First-principles data

[PBEsol] Ag3As2CsRb2 (R-3m) (remark: doubtful): average ε_∞ = 7.809, long-wavelength refractive index n_∞ averaged over polarisation directions = 2.795
[r²SCAN] GeTe4Zn2 (I-42m): calculated VBM–CBM gap = 0.81 eV
[HSE06] InSn2Te4(110) surface (I-42d), film thickness 7.4 Å: density of states N(E) averaged over approximately E_F ± 0.2 eV = 0.306 states/eV per atom
[PBEsol] Co2FeNi (P4mm) (remark: without LO-TO splitting): highest optical phonon frequency at Γ = 299 cm⁻¹
[r²SCAN+SOC] SSb4Sc5(110) surface (I4/mmm), film thickness 11.4 Å: electron work function = 4.02 eV
[MACE-MPA-0 (machine-learned potential)] Ag2In3Bi (Fmm2), neutral Bi vacancy, 36-atom cell, from the pure elements: defect formation enthalpy ΔH_f = 0.42 eV
[LDA] Li7TaO6 (R3), Na substituting for Li (site 2 of 3), 1 in 14: calculated largest spacing between adjacent energy levels near the Fermi level = 4.344 eV, calculated occupied-unoccupied gap = 4.344 eV
[r²SCAN] CNNb2 (Cmc2_1), sulfur on the nitrogen site (S_N), 1/8 substitution: length of lattice vector a = 5.785 angstrom, cell length b = 6.052 angstrom, length of lattice vector c = 5.247 angstrom, average distance from the dopant site to its 6 nearest neighbors = 2.387 angstrom, ΔV/V (per-atom volumes) = 2.692 %